{"formula": "monoclinic hafnium dioxide", "case": "defect pair of H in an interstitial position and Ca at the Hf position, spin-polarized, total moment 1 μB at charge state -2 and 0 μB at charge state -3, not the lowest-energy structure but a metastable one at charge state -2", "xc": "DD-r2SCAN + one-dimensional multiphonon theory with HSE06 coupling", "remark": "one charge is never the lowest (negative U); the pair isn't bound at some charges; the host also self-traps holes; other routes probably dominate; depends on where the coupling is taken; such values missed their lab check badly, and real capture can be far faster", "direct NMP hole capture cross section, 300 K, charge state -3 [cm²]": 2.6e-19}
{"formula": "reaction Ni(acac)2* → Ni(acac)* + acac* on Al/Ni-terminated NiAl(110) precovered with 3.0 C2H5 per nm²", "case": "1.64 nm² cell, acac: acetylacetonate", "xc": "harmonic transition-state theory on rev-vdW-DF2", "remark": "this method missed its lab check on clean surfaces' barriers; the path may rise further; only an estimate, as no saddle converged; may be too fast, as any rise to the separated fragments isn't counted", "lg(k_fwd/s⁻¹) at 200 °C": 8.2, "lg(k_fwd/s⁻¹) at 300 °C": 8.8, "lg(k_fwd/s⁻¹) at 400 °C": 9.2, "log10 of the reactive sticking coefficient at 300 °C, neglecting site blocking by the layer": 0.0}
{"formula": "single interstitial Ta atom in a-Ni50Ta50", "case": "optimized from starting points in the largest free-volume pockets, avg. over sites", "xc": "DFT (r2SCAN)", "remark": "not checked against measurements; a learned potential made the glass; some hops don't start from their lowest state", "E_sol at the TS of the minimum-barrier hop (vs. bulk Ta) [eV]": 2.41}
{"formula": "Ge substituted at the Ta position in non-crystalline TaB2", "case": "site average", "xc": "DFT (r2SCAN)", "remark": "not checked against measurements; a learned potential made the glass; some hops end in hardly any well; sites were chosen for an easy hop of the host's atom", "E_m into a neighbouring V_Ta [eV]": 0.52}
{"formula": "the reaction CoCl2* → CoCl* + Cl* on Si-terminated CoSi2(111) precovered with 5.4 Co per nm²", "case": "1.12 nm² cell", "xc": "optB88-vdW//rev-vdW-DF2", "remark": "this method puts whole depositions too far uphill", "surface reaction energy ΔE, each adsorbate in its own cell [eV]": 0.17}
{"formula": "ZrO2 in the tetragonal P42/nmc structure with Y replacing 6.25% of the cations and H replacing 3.12% of the anions", "case": "zero stress, one Zr30Y2O62H2 special quasirandom structure (SQS)", "xc": "r2SCAN+rVV10", "remark": "this method missed its lab check", "energy relative to the polar orthorhombic Pca2_1 phase [meV per formula unit]": 18.3}
{"formula": "HCOOH* → CHOH* + O* on Mo(321) precovered with 3.6 N(CH3)2/nm²", "case": "supercell area of 1.11 nm²", "xc": "harmonic transition-state theory on r2SCAN+rVV10//rev-vdW-DF2", "remark": "the same calculation in rev-vdW-DF2 missed its lab check on clean surfaces' barriers; an adsorbed state may be short-lived", "log10 of the reverse reaction rate per site in s⁻¹ at unit coverages and 300 °C": -0.7}
{"formula": "a-InGaZnO (In:Ga:Zn = 1:1:2)", "case": "H atom (of a hydroxyl; nearest O at 0.982 and 2.07 Å; its O has Ga at 1.93 Å (which has 4 O), Zn at 2.06 Å (4 O), In at 2.31 Å (6 O)) at interstitial H (charge +1; as a hydroxyl; nearest metals Ga at 2.4 Å, Zn at 2.5 Å, Ga at 2.7 Å, Zn at 2.8 Å and In at 2.9 Å)", "xc": "HSE06 on r2SCAN geometries", "remark": "such values missed their lab check, which had only other elements; a learned potential made the glass", "C_Q(²H) [MHz]": 0.247, "EFG asymmetry parameter η": 0.01}
{"formula": "SiGe (F-43m) with Zn on 1.56% of the Ge sites (3.7×10²⁰ cm⁻³)", "case": "ordered alloy, periodic array of neutral dopants, at the undoped r2SCAN lattice, no spin-orbit coupling", "xc": "TASK on r2SCAN geometries", "remark": "not checked against measurements", "Bloch character of the unfolded band at the Fermi energy [%]": 53, "proportion of the band's wavefunction weight on Zn sites at E = E_F [%]": 9.1, "projection of the pristine host band onto the atom the dopant replaces, at the Fermi surface [%]": 1.0}
{"formula": "initially bare Ge(100), with buckled dimers (p(2×2)), then modified (added Br: 4.7 per nm²)", "case": "recoil ejection of Br from the surface, kick along the outward normal to the Br atom, which has 1 Br-Ge bond to the surface and is outermost, 1.28 nm² cell at 0 K", "xc": "r2SCAN molecular dynamics", "remark": "this method missed its lab check on differences between elements' cohesive energies; from the kinematics of one elastic head-on hit from behind, so not a sputtering threshold", "minimum incident He ion energy to reach the recoil threshold [eV]": 19.7, "minimum incident Ne ion energy to reach the recoil threshold [eV]": 5.57, "minimum incident Ar ion energy to reach the recoil threshold [eV]": 4.03, "minimum incident Kr ion energy to reach the recoil threshold [eV]": 3.59, "minimum incident Xe ion energy to reach the recoil threshold [eV]": 3.81, "threshold electron energy for knock-on ejection [keV]": 117}
{"formula": "bare Ni(111) surface", "case": "ordered monolayer of the phosphonic acid C2H7O3P (R-PO(OH)2 → RPO3H* + ½ H2, R = ethyl), areal density 3.21 nm⁻², 1-molecule supercell", "xc": "optB88-vdW on rev-vdW-DF2 geometries", "remark": "not checked against measurements", "energy change per molecule on reaction of the gas with the uncoated surface (negative if energy is released) [eV]": -1.74}
{"formula": "interstitial O near the interface of monoclinic HfO2(001) on amorphous SiO2", "case": "0.1 Å into the monoclinic HfO2 from interface 1, bonded to 1 O at charge +2, bonded to 2 Si at charge -2", "xc": "HISS", "remark": "one site in one model; shallow levels aren't counted; includes a wider rearrangement of the stack; the defect moves or rebonds away from this site; its depth differs with its charge", "q_stable at E_F = E_VBM of monoclinic HfO2 [e]": 2, "most stable charge state with the Fermi level at the conduction-band minimum of monoclinic HfO2 [e]": -2}
{"formula": "beta-gallia", "sg": "C2/m", "case": "P at the O position, at the O site with 3 Ga neighbors (average distance 1.91 Å), spin moment 0 μB in the +3 charge state and 1 μB in the +2 charge state, with the +3 charge state in a metastable structure", "xc": "hybrid DFT (HSE06)", "remark": "it has rearranged away from the named sites; one charge is never the lowest (negative U); such values missed their lab check", "reorganisation energy λ for q = +3, starting at the q = +2 equilibrium geometry [eV]": 2.49, "Huang-Rhys parameter for charge state +3, from the relaxed geometry of charge state +2": 37, "ħΩ (charge +3, +3/+2 configuration coordinate) [meV]": 66, "ħΩ (charge +2, +3/+2 configuration coordinate) [meV]": 35}
{"formula": "α-cristobalite SiO2(101) with 4.9 single silanols per nm²", "case": "reaction O-H* + GaCl3 → O-GaCl2* + HCl (first ligand exchange), 1.63 nm² cell", "xc": "RPBE//r2SCAN+rVV10", "remark": "not checked against measurements", "E_ads before reaction (negative = bound) [eV]": -0.44, "overall reaction energy ΔE (isolated reactants → isolated products) [eV]": 0.20, "reaction energy from isolated reactants to adsorbed products (before desorption) [eV]": 0.20, "energy required to desorb the gaseous product [eV]": 0.00}
{"formula": "a-InGaZnO (In:Ga:Zn = 2:3:1)", "case": "O atom (neighbours Ga at 1.92 Å (which has 5 O), Ga at 1.94 Å (5 O), Zn at 2.03 Å (4 O), In at 2.43 Å (6 O)), pristine, quenched model 1, 1 eV broadening, energies calibrated against the measured ZnO peak", "xc": "r2SCAN with a full core hole", "remark": "not checked against measurements; a learned potential made the glass", "X-ray absorption cross-section σ at O K-edge peak 1 of 4 [Mb]": 1.21, "O K-edge absorption cross section at the 2nd of 4 peaks [Mb]": 0.60, "σ_peak (O K-edge XAS, peak 3 of 4) [Mb]": 0.64, "σ_peak (O K-edge, peak 4 of 4) [Mb]": 0.50}
{"formula": "a C vacancy near the interface of nitrided SiO2 on the polar faces of 4H-SiC", "case": "1.3 Å into the 4H-SiC from interface 1, the Si face, (0001), of 4H-SiC against nitrided SiO2, at a site bonded to 4 Si", "xc": "HISS", "remark": "one site in one model; the same calculation in HSE06 missed its lab check", "effective electron correlation energy, U_eff, of the defect in charge state -1 [eV]": 0.43}
{"formula": "isolated Cl adatom on clean Ta-terminated θ-TaN(0001)", "xc": "RPBE", "remark": "not checked against measurements", "ΔE_ads from the free atom (negative = exothermic) [eV]": -4.442}
{"formula": "Pt(111)/Pca2_1-Hf0.5Zr0.5O2(111)/Pt(111) junction in short circuit", "case": "6 cation planes thick, ordered alloy, fcc Pt strained to fit the film, abrupt single-domain model, polarization counted from cubic fluorite, with Nb in place of all the outermost cations and 1/2 O added for each outermost cation at its top interface, at the top electrode", "xc": "TASK on r2SCAN+rVV10 geometries", "remark": "the same calculation in r2SCAN+rVV10 missed its lab check; an electrode reconstructed; rough, as the potential in the film isn't linear; includes any change in the interface's bonding", "n-type Schottky barrier for P away from the electrode relative to P toward it [eV]": -0.08}
{"formula": "reactant complex of the gas-phase abstraction Rh(EtCp)(CO)2 + F → Rh(cyclo[C(CHCH3)CHCHCHCH])(CO)2 + HF", "case": "doublet state", "xc": "ωB97M-V//ωB97X-D3(BJ)", "remark": "not checked against measurements", "relative enthalpy at 298 K (vs. separated reactants) [kJ/mol]": -199.2}
{"formula": "MgZn3Se4", "sg": "P-43m", "case": "Ag at the Mg position, ordered alloy", "xc": "DD-RSH-CAM", "remark": "less sure for a partly filled d or f shell; this method missed its lab check", "(0/+1) charge transition level above the VBM [eV]": 0.47, "(0/+1) charge transition level below the CBM [eV]": 2.90, "(-1/0) charge transition level above the VBM [eV]": 0.84, "(-1/0) charge transition level below the CBM [eV]": 2.53}
{"formula": "bare Co(0001) surface", "case": "ordered monolayer of the phosphonic acid C18H39O3P (R-PO(OH)2 → RPO3* + H2, R = octadecyl), areal density 3.81 nm⁻², 1-molecule supercell", "xc": "rev-vdW-DF2", "n(gauche) for the tail bonds [per cell]": 0, "average number of molecule–surface bonds [per molecule]": 3, "mean bonding distance between oxygen in the molecule and cobalt in the surface [Å]": 1.91}
{"formula": "hexagonal gallium(III) nitride", "case": "defect pair of F in an interstitial position and Sc at the Ga position, charge 0, spin 1/2, about Cs symmetry, nucleus: Ga with 4 N at 1.95 Å, 1.95 Å from the atom with the most spin, mean of 2 alike", "xc": "PBEsol on HSE06 geometries", "remark": "this charge is never the stable one", "⁶⁹Ga quadrupole coupling constant [MHz]": 15.6, "Voronoi atomic spin population ρ [electrons]": -0.005}
{"formula": "beta-trisilicon tetranitride", "case": "defect pair of B at the Si position and Al at the Si position, most stable geometry for each charge state", "xc": "DD-r2SCAN", "remark": "the supercell may bias an open shell's anisotropy; not checked against measurements", "algebraically smallest eigenvalue of P_ij, the elastic dipole tensor, in the -1 charge state with E_F at the valence-band edge (positive if the crystal expands) [eV]": -5.5, "middle principal elastic dipole moment at charge -1, Fermi level at VBM (sign convention: positive expands the crystal) [eV]": -3.9, "P_max(q = -1, E_F = E_VBM), largest eigenvalue of the elastic dipole tensor (positive = expansion) [eV]": -0.6}
{"formula": "c-boron nitride", "case": "defect pair of H in an interstitial position and C at the B position, charge +1, spin 1/2, about C3v symmetry, nucleus: N with 1 H at 1.04 Å and 3 B at 1.53 Å, 2.31 Å from the atom with the most spin", "xc": "r2SCAN on HSE06 geometries", "remark": "in a test radical the isotropic part was over 25% off the all-electron value", "¹⁴N isotropic hyperfine coupling constant [MHz]": 38.5, "¹⁴N dipolar HFCC A_dip (A∥ = A_iso + 2A_dip) [MHz]": 14.0}